Compound, Symmetry, System, Method, Vacuum work function [eV]
La2PtSe, R-3m, "(11-20) surface, 12.4 Å thick film", DFT (r2SCAN), 2.74
AuCa4N2Sn, Amm2, "(010) surface, 8.7 Å thick film", DFT (PBEsol), 3.08
RhV, Cmmm, "(100) surface, 11.5 Å thick film", BEEF-vdW, 4.69
Al4Ge2La2Rh, I4/mmm, "(100) surface, 4.3 Å thick film", N12, 3.29
In3Rh2, -, "(0001) slab, ≈11 Å thick, In → Ga substitution at the outermost In sites", DFT (PBEsol), 4.72
indium(I) selenide, Cmcm, "(001) surface, 12.0 Å thick film", DFT (LDA), 4.40
Ga10La2Ni, I4/mmm, "(101) surface, 8.5 Å thick film", DFT (PBEsol), 4.16
L12 Pd3Ti, Pm-3m, "(311) surface, 3.5 Å thick film", DFT (PBEsol), 4.50